Within DFT (PBE), hexagonal lanthanum oxide (P3̄m1) (-1% uniaxial strain along [0001]) (remark: doubtful) is found to have a directionally averaged hole effective mass (harmonic mean) of 1.984 m₀. CsMgF3 (Pm-3m) (+3% uniaxial strain along [111]) was studied in DFT (PBEsol) (remark: doubtful), where its directionally averaged hole effective mass (harmonic mean) equals 1.257 m₀. Within revPBE+D3(BJ), selenium disulfide (C2) (at 1 GPa) (remark: doubtful) is found to have a directionally averaged hole effective mass (harmonic mean) of 0.475 m₀. WMo3S8 (P-6m2) was studied in LAK, where its directionally averaged hole effective mass (harmonic mean) equals 0.766 m₀.